First-principles data

r2SCAN+rVV10 run on α-cristobalite SiO2(101) slab bearing 4.9 single silanols (≡Si-OH) per square nanometer of surface, band of the bend of CH bonded to two C (mixed with the skeletal bend at C bonded to two C and Si; the 6th highest in wavenumber of 7 such; one mode per cell) at the reacting site after the step O-H* + SiPh(OMe)3 → O-SiPh(OMe)2* + MeOH, 1.6 nm² supercell (remark: such values missed their lab check in r2SCAN+rVV10; the product may have lower forms) finished: ν̃_harm = 758 1/cm